Relaxed structures from a DFT study of S on N's site next to a vacancy of N in AlN (P63mc)

They can include metastable forms and reference structures, such as a clean host or a free molecule. Learned potentials proposed many of the starting structures, and made any amorphous part.

A periodic cell (Al150N148S, charge +1, net moment 1 μB), relaxed in DD-r2SCAN (23.6% exact exchange):
299
Lattice="15.468 0 0 -7.734 13.3956 0 0 0 14.8518" pbc="T T T"
Al 6.193 1.776 -0.001
Al 9.284 1.783 0.002
Al -1.55 4.464 0
Al 10.83 4.463 -0.001
Al 1.55 9.827 0.001
Al -3.092 12.502 0
Al 0.004 12.498 0.006
Al 3.094 12.505 -0.001
N 4.643 4.433 1.835
N 3.063 7.178 1.83
N 6.226 7.165 1.824
N 4.687 9.842 1.845
N 0.003 1.792 1.889
N 3.095 1.784 1.888
N 6.193 1.778 1.893
N 9.282 1.783 1.893
N 12.373 1.783 1.89
N -1.548 4.464 1.892
N 1.553 4.473 1.889
N 7.731 4.467 1.891
N 10.826 4.463 1.891
N -3.095 7.146 1.888
N -0.01 7.146 1.884
N 9.289 7.147 1.886
N -4.634 9.828 1.887
N -1.547 9.826 1.885
N 1.568 9.807 1.913
N 7.755 9.834 1.877
N -6.18 12.507 1.884
N -3.089 12.503 1.892
N 0.011 12.488 1.9
N 3.094 12.495 1.894
N 6.197 12.511 1.884
Al 4.644 6.258 2.092
Al 6.219 8.94 2.445
Al 3.157 8.956 2.429
Al 1.546 0.894 2.468
Al 4.641 0.89 2.472
Al 7.742 0.881 2.473
Al 10.829 0.888 2.475
Al 13.924 0.899 2.471
Al 0 3.576 2.475
Al 3.091 3.566 2.463
Al 6.19 3.563 2.463
Al 9.282 3.568 2.474
Al 12.373 3.568 2.474
Al -1.555 6.249 2.472
Al 10.833 6.248 2.469
Al 1.533 6.26 2.465
Al 7.747 6.254 2.459
Al -3.093 8.931 2.471
Al -0.01 8.928 2.472
Al 9.294 8.934 2.467
Al -4.637 11.612 2.471
Al -1.546 11.607 2.476
Al 1.556 11.594 2.49
Al 4.653 11.622 2.457
Al 7.744 11.62 2.463
S 4.554 6.338 4.341
N 6.253 8.972 4.347
N 1.536 0.887 4.36
N 4.639 0.892 4.369
N 7.749 0.866 4.365
N 10.824 0.876 4.366
N 13.919 0.895 4.363
N 3.071 3.533 4.364
N 6.199 3.539 4.365
N -0.004 3.571 4.367
N 9.277 3.565 4.368
N 12.369 3.562 4.365
N -1.576 6.242 4.363
N 1.472 6.245 4.354
N 10.837 6.241 4.36
N 7.777 6.252 4.361
N -3.112 8.928 4.364
N -0.073 8.932 4.355
N 9.289 8.932 4.365
N 1.559 11.548 4.385
N -4.641 11.613 4.365
N -1.552 11.611 4.369
N 4.648 11.614 4.352
N 7.743 11.63 4.356
Al -0.006 1.786 4.948
Al 12.369 1.778 4.948
Al -1.556 4.459 4.949
Al 10.828 4.457 4.949
Al 9.326 7.146 4.949
Al 4.672 9.827 4.887
Al 7.777 9.871 4.95
Al -6.183 12.509 4.949
Al 6.194 12.511 4.945
Al 3.072 1.75 4.952
Al 6.208 1.744 4.952
Al 9.285 1.776 4.951
Al 4.63 4.226 5.045
Al 1.536 4.466 4.957
Al 7.74 4.46 4.958
Al -3.102 7.144 4.951
Al -0.062 7.15 4.953
Al 6.419 7.279 5.044
Al -4.64 9.83 4.952
Al -1.585 9.832 4.956
Al 1.469 9.764 5.018
Al -3.095 12.501 4.953
Al 0.006 12.477 4.956
Al 3.091 12.485 4.953
Al 2.715 7.414 5.091
N -0.004 1.784 6.84
N 3.089 1.785 6.844
N 6.187 1.785 6.842
N 9.278 1.784 6.841
N 12.371 1.783 6.839
N -1.552 4.464 6.841
N 7.729 4.466 6.848
N 10.824 4.464 6.84
N -3.101 7.146 6.842
N 9.281 7.145 6.841
N -4.648 9.827 6.842
N -1.563 9.826 6.847
N 4.613 9.805 6.794
N 7.729 9.829 6.839
N -6.189 12.504 6.839
N -3.098 12.504 6.843
N -0.008 12.505 6.844
N 3.087 12.5 6.841
N 6.182 12.497 6.835
N 4.638 4.439 6.882
N 1.543 4.467 6.851
N -0.014 7.146 6.85
N 3.061 7.154 6.913
N 6.211 7.158 6.879
N 1.512 9.847 6.902
Al 1.54 0.891 7.43
Al 4.638 0.891 7.43
Al 7.734 0.891 7.431
Al 10.827 0.892 7.426
Al 13.916 0.891 7.423
Al -0.01 3.568 7.427
Al 9.284 3.567 7.427
Al 12.371 3.568 7.425
Al -1.561 6.247 7.432
Al 10.829 6.248 7.43
Al 4.634 6.253 7.428
Al -3.105 8.931 7.432
Al 9.279 8.933 7.429
Al 6.179 8.952 7.443
Al -4.643 11.612 7.428
Al -1.553 11.611 7.433
Al 1.535 11.63 7.447
Al 4.631 11.608 7.41
Al 7.733 11.617 7.427
Al 3.072 3.561 7.459
Al 6.201 3.559 7.458
Al 1.515 6.241 7.47
Al 7.753 6.243 7.458
Al -0.029 8.93 7.454
Al 3.066 8.951 7.46
N 1.544 0.894 9.317
N 4.639 0.894 9.318
N 7.732 0.894 9.319
N 10.826 0.893 9.315
N 13.918 0.892 9.313
N -0.006 3.57 9.316
N 3.088 3.571 9.337
N 6.188 3.57 9.336
N 9.28 3.57 9.316
N 12.371 3.571 9.315
N -1.554 6.249 9.32
N 1.534 6.249 9.346
N 7.736 6.25 9.335
N 10.825 6.25 9.317
N 4.639 6.251 9.319
N -3.099 8.93 9.321
N -0.012 8.929 9.335
N 3.09 8.94 9.34
N 6.179 8.939 9.323
N 9.277 8.931 9.315
N -4.643 11.611 9.317
N -1.55 11.611 9.322
N 1.542 11.62 9.331
N 4.637 11.606 9.303
N 7.732 11.613 9.313
Al -0.005 1.785 9.901
Al 3.091 1.779 9.908
Al 6.186 1.779 9.91
Al 9.28 1.784 9.904
Al 12.372 1.786 9.9
Al -1.553 4.463 9.903
Al 1.535 4.459 9.914
Al 4.639 4.466 9.912
Al 7.74 4.46 9.911
Al 10.827 4.463 9.903
Al -3.098 7.144 9.905
Al -0.016 7.146 9.917
Al 3.09 7.146 9.907
Al 6.185 7.146 9.905
Al 9.286 7.148 9.906
Al -4.643 9.826 9.903
Al -1.557 9.827 9.912
Al 1.534 9.833 9.907
Al 4.636 9.834 9.913
Al 7.737 9.83 9.899
Al -6.188 12.504 9.902
Al -3.096 12.503 9.905
Al -0.005 12.506 9.912
Al 3.093 12.506 9.903
Al 6.184 12.504 9.894
N -0.001 1.787 11.791
N 3.094 1.781 11.793
N 6.188 1.78 11.796
N 9.28 1.785 11.794
N 12.373 1.786 11.791
N -1.55 4.465 11.793
N 1.54 4.462 11.796
N 4.64 4.468 11.807
N 7.739 4.461 11.794
N 10.827 4.464 11.793
N -3.096 7.145 11.793
N -0.009 7.148 11.801
N 3.095 7.145 11.805
N 6.186 7.144 11.801
N 9.286 7.148 11.791
N -4.64 9.826 11.791
N -1.55 9.826 11.8
N 1.54 9.828 11.794
N 4.642 9.833 11.794
N 7.741 9.829 11.784
N -6.186 12.504 11.79
N -3.094 12.503 11.794
N -0.002 12.503 11.8
N 3.093 12.504 11.792
N 6.188 12.505 11.784
Al 1.544 0.893 12.375
Al 4.64 0.89 12.379
Al 7.736 0.891 12.382
Al 10.828 0.894 12.378
Al 13.92 0.895 12.373
Al -0.007 3.57 12.379
Al 3.085 3.565 12.367
Al 6.196 3.565 12.368
Al 9.285 3.568 12.38
Al 12.373 3.571 12.377
Al -1.553 6.25 12.379
Al 1.535 6.248 12.366
Al 7.746 6.247 12.363
Al 10.83 6.25 12.377
Al 4.64 6.253 12.384
Al -3.096 8.931 12.378
Al -0.004 8.934 12.381
Al 3.09 8.944 12.361
Al 6.195 8.942 12.356
Al 9.285 8.933 12.373
Al -4.64 11.611 12.375
Al -1.548 11.612 12.382
Al 1.546 11.613 12.379
Al 4.642 11.622 12.373
Al 7.735 11.615 12.37
N 7.753 6.244 14.249
N 6.204 8.946 14.238
N 3.098 8.952 14.249
N 1.545 0.894 14.265
N 4.642 0.893 14.27
N 7.739 0.887 14.274
N 10.828 0.892 14.269
N 13.923 0.898 14.264
N -0.002 3.573 14.269
N 3.083 3.563 14.253
N 6.201 3.561 14.255
N 9.284 3.569 14.27
N 12.374 3.571 14.268
N -1.551 6.249 14.268
N 1.533 6.249 14.252
N 10.832 6.248 14.267
N 4.642 6.254 14.308
N -3.092 8.93 14.267
N 0.005 8.934 14.274
N 9.287 8.931 14.262
N -4.637 11.611 14.266
N -1.544 11.612 14.271
N 1.55 11.608 14.273
N 4.645 11.624 14.259
N 7.738 11.617 14.26
Al 0 1.788 14.85
Al 3.091 1.779 14.848
Al 4.642 4.421 14.798
Al 1.543 4.465 14.845
Al 7.741 4.462 14.845
Al -3.094 7.145 14.85
Al -0.011 7.145 14.847
Al 9.293 7.146 14.844
Al 3.055 7.172 14.79
Al 6.232 7.168 14.789
Al -4.635 9.826 14.848
Al -1.548 9.826 14.85
Al 4.658 9.838 14.81
Al 7.749 9.835 14.838
Al -6.183 12.505 14.846
Al 6.194 12.511 14.845
Al 12.375 1.786 14.85

A periodic cell (Al150N148S), relaxed in DD-r2SCAN (23.6% exact exchange):
299
Lattice="15.468 0 0 -7.734 13.3956 0 0 0 14.8518" pbc="T T T"
Al 0.002 1.791 -0.001
Al 3.094 1.783 -0.001
Al 6.196 1.777 0.003
Al 9.287 1.782 0.005
Al 12.377 1.785 0
Al -1.546 4.467 0.005
Al 10.832 4.463 0.002
Al -3.089 7.146 0.003
Al -0.003 7.149 -0.001
Al -1.54 9.825 -0.001
Al 1.568 9.82 0.017
Al -3.088 12.502 0.004
Al 0.013 12.491 0.013
N 4.647 4.443 1.842
N 3.072 7.192 1.829
N 6.229 7.165 1.821
N 4.736 9.871 1.774
N 0.007 1.796 1.889
N 3.1 1.788 1.89
N 6.198 1.778 1.896
N 9.285 1.782 1.896
N 12.375 1.784 1.891
N -1.545 4.466 1.895
N 1.558 4.477 1.887
N 7.735 4.467 1.892
N 10.828 4.462 1.893
N -3.091 7.146 1.891
N -0.005 7.148 1.885
N 9.292 7.147 1.885
N -4.628 9.829 1.886
N -1.542 9.827 1.882
N 1.593 9.795 1.918
N 7.769 9.836 1.868
N -6.174 12.51 1.882
N -3.085 12.504 1.894
N 0.022 12.481 1.908
N 3.097 12.493 1.891
N 6.207 12.522 1.876
Al 4.64 6.273 2.124
Al 6.22 8.949 2.437
Al 4.663 11.618 2.448
Al 1.549 0.896 2.469
Al 4.644 0.891 2.476
Al 7.747 0.874 2.477
Al 10.832 0.881 2.477
Al 13.929 0.901 2.472
Al 0.007 3.581 2.478
Al 3.093 3.573 2.467
Al 6.192 3.566 2.465
Al 9.284 3.566 2.477
Al 12.377 3.568 2.477
Al 10.836 6.249 2.472
Al -1.544 6.255 2.481
Al 1.549 6.273 2.471
Al 7.747 6.256 2.459
Al -3.085 8.933 2.475
Al 0.006 8.934 2.48
Al 9.298 8.936 2.468
Al 3.237 8.988 2.51
Al -4.633 11.612 2.472
Al -1.539 11.604 2.481
Al 1.57 11.568 2.51
Al 7.746 11.62 2.459
N -0.117 8.942 4.35
N 6.281 8.971 4.335
N 4.66 11.628 4.342
N 1.539 0.888 4.361
N 4.64 0.893 4.371
N 7.751 0.859 4.369
N 10.823 0.87 4.368
N 13.922 0.895 4.363
N 3.073 3.532 4.367
N 6.199 3.54 4.367
N -0.006 3.565 4.369
N 9.278 3.562 4.37
N 12.369 3.56 4.367
N -1.572 6.244 4.371
N 1.466 6.222 4.352
N 7.777 6.249 4.36
N 10.837 6.24 4.363
S 4.524 6.358 4.366
N -3.124 8.929 4.367
N 9.294 8.933 4.364
N 1.56 11.515 4.406
N -4.64 11.615 4.366
N -1.557 11.615 4.373
N 7.75 11.633 4.352
Al 4.616 9.784 4.78
Al -0.006 1.784 4.949
Al 12.369 1.773 4.946
Al -1.553 4.462 4.95
Al 10.829 4.456 4.949
Al 9.324 7.147 4.947
Al 7.775 9.871 4.946
Al -6.183 12.51 4.948
Al 3.092 12.465 4.949
Al 6.192 12.505 4.94
Al 6.21 1.743 4.953
Al 3.074 1.753 4.954
Al 9.286 1.77 4.952
Al 4.63 4.24 5.044
Al 1.534 4.465 4.958
Al 7.74 4.459 4.958
Al -3.099 7.146 4.952
Al -0.045 7.168 4.957
Al 6.41 7.282 5.033
Al -4.644 9.831 4.953
Al -1.598 9.835 4.96
Al -3.095 12.504 4.956
Al 0.015 12.461 4.961
Al 2.652 7.45 5.138
Al 1.467 9.687 5.072
N 4.589 9.791 6.748
N -0.007 1.778 6.841
N 3.087 1.783 6.847
N 6.185 1.785 6.844
N 9.277 1.784 6.844
N 12.369 1.782 6.838
N -1.555 4.461 6.844
N 7.73 4.464 6.849
N 10.823 4.463 6.841
N -3.106 7.146 6.846
N 9.28 7.144 6.839
N -4.656 9.827 6.844
N 7.724 9.828 6.837
N -6.191 12.504 6.839
N -3.102 12.506 6.847
N -0.019 12.515 6.849
N 3.08 12.501 6.841
N 6.178 12.493 6.832
N 4.64 4.429 6.885
N 1.536 4.456 6.855
N -0.022 7.145 6.864
N 6.21 7.152 6.874
N -1.581 9.828 6.854
N 3.059 7.113 6.957
N 1.463 9.876 6.969
Al 1.538 0.889 7.429
Al 4.636 0.891 7.432
Al 7.73 0.893 7.432
Al 10.826 0.888 7.423
Al 13.911 0.884 7.42
Al -0.014 3.563 7.428
Al 9.283 3.566 7.428
Al 12.369 3.566 7.425
Al -1.564 6.246 7.433
Al 4.633 6.244 7.433
Al 10.826 6.247 7.429
Al -3.114 8.93 7.435
Al 3.034 8.941 7.42
Al 9.27 8.932 7.425
Al 6.154 8.953 7.413
Al -4.647 11.611 7.429
Al -1.556 11.611 7.437
Al 4.621 11.585 7.382
Al 7.728 11.614 7.421
Al 3.07 3.56 7.459
Al 6.2 3.557 7.458
Al 1.508 6.23 7.481
Al 7.749 6.244 7.453
Al -0.048 8.932 7.473
Al 1.522 11.642 7.459
N 1.543 0.893 9.318
N 4.638 0.894 9.322
N 7.729 0.897 9.323
N 10.826 0.896 9.314
N 13.916 0.891 9.31
N -0.009 3.566 9.319
N 3.086 3.569 9.34
N 6.189 3.568 9.338
N 9.28 3.57 9.318
N 12.369 3.569 9.316
N -1.561 6.245 9.325
N 4.646 6.243 9.325
N 7.738 6.248 9.331
N 10.823 6.248 9.318
N -3.106 8.929 9.325
N 3.084 8.939 9.323
N 6.174 8.938 9.305
N 9.275 8.929 9.312
N -4.645 11.611 9.319
N -1.553 11.612 9.328
N 1.538 11.635 9.344
N 4.634 11.603 9.286
N 7.732 11.613 9.307
N 1.522 6.241 9.358
N -0.029 8.923 9.352
Al -0.007 1.782 9.901
Al 3.09 1.779 9.909
Al 6.186 1.78 9.913
Al 9.28 1.783 9.904
Al 12.371 1.785 9.899
Al -1.555 4.461 9.905
Al 1.532 4.456 9.919
Al 4.639 4.464 9.913
Al 7.739 4.46 9.911
Al 10.826 4.462 9.903
Al -3.101 7.143 9.907
Al -0.022 7.142 9.924
Al 3.087 7.146 9.886
Al 6.184 7.147 9.895
Al 9.284 7.147 9.904
Al -4.648 9.825 9.903
Al -1.563 9.827 9.92
Al 1.53 9.834 9.887
Al 4.627 9.829 9.893
Al 7.729 9.828 9.885
Al -6.191 12.503 9.9
Al -3.098 12.503 9.907
Al -0.008 12.509 9.918
Al 3.093 12.506 9.896
Al 6.179 12.499 9.881
N -0.001 1.787 11.79
N 3.094 1.781 11.795
N 6.188 1.781 11.8
N 9.28 1.785 11.796
N 12.373 1.787 11.79
N -1.55 4.464 11.795
N 1.541 4.459 11.8
N 4.641 4.465 11.807
N 7.74 4.461 11.794
N 10.828 4.464 11.794
N -3.096 7.145 11.796
N -0.01 7.146 11.806
N 3.095 7.144 11.788
N 6.19 7.143 11.788
N 9.287 7.147 11.789
N -4.64 9.826 11.791
N -1.553 9.828 11.807
N 1.539 9.829 11.78
N 4.644 9.833 11.778
N 7.743 9.829 11.77
N -6.185 12.505 11.788
N -3.094 12.504 11.796
N -0.003 12.505 11.805
N 3.094 12.507 11.785
N 6.19 12.507 11.772
Al 3.089 8.942 12.345
Al 6.197 8.94 12.34
Al 1.544 0.893 12.376
Al 4.641 0.891 12.383
Al 7.737 0.89 12.388
Al 10.829 0.892 12.378
Al 13.921 0.894 12.37
Al -0.006 3.57 12.382
Al 3.087 3.566 12.371
Al 6.195 3.566 12.372
Al 9.286 3.568 12.381
Al 12.374 3.57 12.379
Al -1.552 6.25 12.384
Al 7.744 6.249 12.361
Al 10.83 6.25 12.379
Al 1.54 6.251 12.364
Al 4.639 6.256 12.374
Al -3.096 8.931 12.381
Al 0.001 8.936 12.38
Al 9.284 8.934 12.369
Al -4.64 11.611 12.376
Al -1.548 11.613 12.387
Al 1.549 11.608 12.375
Al 4.642 11.623 12.357
Al 7.734 11.614 12.362
N 7.755 6.244 14.247
N 6.216 8.941 14.214
N 3.106 8.953 14.226
N 4.648 11.636 14.235
N 1.548 0.896 14.265
N 4.644 0.894 14.272
N 7.741 0.886 14.279
N 10.83 0.893 14.268
N 13.926 0.901 14.26
N 0.001 3.576 14.27
N 3.087 3.566 14.256
N 6.202 3.562 14.259
N 9.286 3.568 14.272
N 12.377 3.571 14.27
N 10.834 6.249 14.268
N -1.548 6.251 14.271
N 1.54 6.253 14.25
N 4.644 6.257 14.293
N -3.089 8.93 14.268
N 0.013 8.936 14.273
N 9.292 8.932 14.257
N -4.635 11.612 14.265
N -1.541 11.613 14.275
N 1.554 11.604 14.269
N 7.741 11.618 14.251
Al 4.644 4.433 14.803
Al 1.548 4.472 14.847
Al 7.742 4.463 14.847
Al 9.293 7.148 14.844
Al 3.064 7.184 14.801
Al 6.228 7.169 14.787
Al -4.632 9.826 14.849
Al 4.669 9.843 14.778
Al 7.749 9.834 14.833
Al -6.181 12.506 14.845
Al 3.098 12.5 14.85
Al 6.194 12.511 14.839

A periodic cell (Al150N148S, charge -1, net moment 1 μB), relaxed in DD-r2SCAN (23.6% exact exchange):
299
Lattice="15.468 0 0 -7.734 13.3956 0 0 0 14.8518" pbc="T T T"
Al 0.001 1.792 -0.001
Al 9.286 1.782 0.005
Al 12.379 1.787 0.006
Al -1.537 4.47 0.001
Al 10.837 4.463 0.008
Al -3.075 7.142 0.009
Al 9.295 7.144 0.001
Al -4.636 9.823 0.005
Al -1.54 9.818 -0.001
Al -6.187 12.504 -0.001
Al -3.092 12.5 0.002
Al 0.003 12.496 0.005
Al 3.093 12.498 0.005
Al 6.185 12.503 0.003
N 3.105 7.17 1.744
N 1.561 4.435 1.816
N 4.651 4.425 1.813
N 6.232 7.156 1.822
N 0.002 1.788 1.889
N 3.098 1.776 1.878
N 6.194 1.777 1.888
N 9.287 1.785 1.895
N 12.379 1.79 1.896
N -1.534 4.473 1.893
N 7.739 4.464 1.891
N 10.838 4.464 1.898
N -3.069 7.143 1.902
N 0.024 7.135 1.872
N 9.299 7.144 1.893
N -4.638 9.823 1.894
N -1.548 9.824 1.879
N 1.543 9.82 1.876
N 4.64 9.815 1.882
N 7.739 9.825 1.886
N -6.187 12.501 1.888
N -3.094 12.499 1.889
N 0.003 12.498 1.893
N 3.094 12.499 1.895
N 6.185 12.502 1.893
Al 4.64 6.251 2.114
Al 1.548 0.895 2.469
Al 4.64 0.889 2.472
Al 7.742 0.883 2.475
Al 10.835 0.889 2.479
Al 13.927 0.897 2.478
Al 0.027 3.59 2.471
Al 3.089 3.573 2.464
Al 6.19 3.563 2.462
Al 9.292 3.571 2.479
Al 12.396 3.58 2.482
Al 1.617 6.234 2.528
Al -1.496 6.263 2.499
Al 7.749 6.253 2.463
Al 10.854 6.253 2.477
Al -3.083 8.932 2.48
Al 0.003 8.915 2.491
Al 3.076 8.901 2.479
Al 6.187 8.931 2.461
Al 9.285 8.932 2.474
Al -4.64 11.61 2.476
Al -1.546 11.603 2.477
Al 1.547 11.592 2.485
Al 4.638 11.597 2.479
Al 7.733 11.613 2.471
S 4.547 6.296 4.343
N 1.536 0.877 4.361
N 4.645 0.882 4.367
N 7.753 0.883 4.365
N 10.839 0.896 4.369
N 13.929 0.902 4.367
N 3.111 3.472 4.355
N 6.219 3.53 4.362
N 0.032 3.593 4.364
N 9.296 3.575 4.371
N 12.403 3.588 4.374
N -1.475 6.289 4.395
N 7.789 6.254 4.363
N 10.867 6.252 4.367
N -3.115 8.941 4.373
N 9.279 8.933 4.37
N -0.102 9.042 4.356
N 3.075 8.967 4.353
N 6.22 8.968 4.36
N -4.649 11.612 4.369
N -1.569 11.645 4.367
N 1.542 11.612 4.373
N 4.645 11.608 4.369
N 7.735 11.624 4.362
Al 6.209 1.744 4.949
Al 0.011 1.81 4.947
Al 9.293 1.783 4.95
Al 12.387 1.797 4.949
Al 1.616 4.558 4.912
Al 4.617 9.803 4.949
Al 3.091 12.494 4.947
Al 6.183 12.51 4.948
Al 3.077 1.734 4.956
Al 4.637 4.214 5.034
Al -1.5 4.497 4.96
Al 7.747 4.461 4.955
Al 10.851 4.468 4.952
Al 9.336 7.147 4.952
Al -3.052 7.155 4.959
Al 2.494 7.183 4.976
Al 6.392 7.264 5.038
Al -4.647 9.828 4.957
Al 1.507 9.796 4.955
Al -1.597 9.872 4.966
Al 7.75 9.86 4.952
Al -6.195 12.504 4.952
Al -3.105 12.507 4.956
Al 0.001 12.493 4.951
Al 0.054 7.278 5.083
N -0.007 1.783 6.84
N 3.09 1.772 6.849
N 6.19 1.78 6.843
N 9.282 1.786 6.842
N 12.372 1.787 6.841
N 7.736 4.464 6.848
N 10.826 4.466 6.845
N 9.278 7.146 6.843
N -3.126 7.152 6.85
N -4.653 9.83 6.849
N 4.639 9.825 6.846
N 7.731 9.829 6.845
N -6.194 12.503 6.844
N -3.107 12.511 6.848
N -0.008 12.508 6.846
N 3.09 12.506 6.841
N 6.184 12.504 6.841
N 1.541 4.435 6.865
N 4.646 4.426 6.879
N -1.555 4.471 6.854
N 3.092 7.158 6.895
N 6.221 7.156 6.88
N 1.523 9.835 6.862
N -1.583 9.858 6.859
N -0.132 7.202 6.997
Al 1.493 6.278 7.337
Al 1.537 0.894 7.427
Al 4.636 0.894 7.431
Al 7.738 0.89 7.429
Al 10.83 0.892 7.424
Al 13.919 0.894 7.422
Al -0.003 3.574 7.423
Al 3.067 3.561 7.448
Al 9.287 3.568 7.427
Al 12.376 3.571 7.426
Al 4.622 6.256 7.405
Al 10.82 6.251 7.432
Al -3.104 8.935 7.437
Al 3.079 8.927 7.422
Al 6.179 8.949 7.448
Al 9.276 8.933 7.43
Al -4.648 11.613 7.431
Al -1.56 11.627 7.437
Al 1.542 11.613 7.425
Al 4.635 11.61 7.419
Al 7.728 11.616 7.429
Al 6.202 3.558 7.451
Al 7.75 6.244 7.454
Al -1.603 6.252 7.473
Al -0.037 8.971 7.472
N 1.541 0.89 9.317
N 4.64 0.894 9.32
N 7.735 0.895 9.319
N 10.826 0.894 9.316
N 13.916 0.891 9.315
N -0.017 3.565 9.319
N 3.093 3.564 9.331
N 6.197 3.565 9.331
N 9.283 3.569 9.318
N 12.365 3.566 9.319
N 4.649 6.244 9.309
N 7.74 6.247 9.334
N 10.817 6.25 9.323
N 1.527 6.251 9.295
N -3.104 8.932 9.329
N 3.087 8.946 9.324
N 6.186 8.935 9.329
N 9.276 8.931 9.321
N -4.646 11.612 9.322
N -1.555 11.622 9.328
N 1.544 11.623 9.318
N 4.638 11.616 9.312
N 7.73 11.611 9.319
N -1.588 6.236 9.357
N -0.016 8.964 9.353
Al -0.006 1.786 9.899
Al 3.088 1.781 9.9
Al 6.188 1.778 9.906
Al 9.283 1.784 9.903
Al 12.372 1.784 9.902
Al -1.558 4.457 9.91
Al 1.533 4.474 9.869
Al 4.641 4.464 9.892
Al 7.741 4.46 9.908
Al 10.828 4.464 9.906
Al -3.109 7.147 9.92
Al -0.017 7.148 9.86
Al 3.078 7.14 9.852
Al 6.183 7.142 9.896
Al 9.282 7.147 9.911
Al -4.646 9.826 9.907
Al -1.561 9.835 9.917
Al 1.541 9.836 9.9
Al 4.632 9.83 9.894
Al 7.733 9.828 9.905
Al -6.192 12.504 9.904
Al -3.1 12.506 9.908
Al -0.002 12.505 9.905
Al 3.092 12.505 9.899
Al 6.182 12.504 9.901
N -0.003 1.779 11.788
N 3.092 1.774 11.784
N 6.189 1.777 11.792
N 9.283 1.785 11.795
N 12.373 1.785 11.795
N -1.554 4.459 11.795
N 1.54 4.458 11.764
N 4.647 4.459 11.784
N 7.743 4.46 11.792
N 10.828 4.465 11.798
N -3.103 7.149 11.805
N -0.011 7.149 11.763
N 3.096 7.143 11.765
N 6.193 7.145 11.79
N 9.287 7.147 11.797
N -4.644 9.826 11.797
N -1.559 9.83 11.803
N 1.541 9.833 11.785
N 4.644 9.832 11.779
N 7.739 9.827 11.791
N -6.19 12.501 11.793
N -3.097 12.502 11.796
N -0.001 12.504 11.795
N 3.093 12.504 11.792
N 6.186 12.503 11.792
Al 3.085 3.566 12.339
Al 4.639 6.249 12.35
Al 1.534 6.25 12.324
Al 3.09 8.938 12.338
Al 1.543 0.892 12.374
Al 4.639 0.891 12.377
Al 7.737 0.889 12.381
Al 10.83 0.891 12.381
Al 13.921 0.893 12.379
Al -0.004 3.57 12.362
Al 6.195 3.564 12.361
Al 9.287 3.569 12.383
Al 12.376 3.57 12.384
Al 7.744 6.247 12.364
Al -1.545 6.253 12.365
Al 10.831 6.25 12.388
Al -3.098 8.932 12.386
Al -0.003 8.927 12.361
Al 6.186 8.939 12.358
Al 9.281 8.932 12.381
Al -4.643 11.61 12.38
Al -1.548 11.611 12.382
Al 1.546 11.61 12.378
Al 4.639 11.611 12.377
Al 7.732 11.612 12.377
N -0.006 3.566 14.245
N 3.093 3.556 14.219
N 6.208 3.557 14.246
N 1.538 6.243 14.203
N 7.757 6.244 14.25
N 3.093 8.95 14.216
N 6.191 8.943 14.244
N 1.545 0.89 14.263
N 4.643 0.89 14.265
N 7.741 0.888 14.27
N 10.832 0.891 14.272
N 13.922 0.892 14.269
N 9.29 3.569 14.273
N 12.378 3.571 14.274
N -1.542 6.25 14.255
N 4.656 6.242 14.254
N 10.838 6.249 14.277
N -3.095 8.929 14.272
N 0.001 8.926 14.251
N 9.283 8.93 14.27
N -4.641 11.608 14.269
N -1.546 11.61 14.268
N 1.548 11.612 14.265
N 4.641 11.611 14.266
N 7.734 11.612 14.267
Al 3.092 1.784 14.843
Al 6.193 1.776 14.849
Al 4.642 4.424 14.781
Al 1.549 4.463 14.808
Al 7.741 4.461 14.846
Al 0.013 7.136 14.847
Al 3.068 7.16 14.753
Al 6.221 7.159 14.788
Al 1.545 9.819 14.843
Al 4.633 9.819 14.843
Al 7.736 9.828 14.848
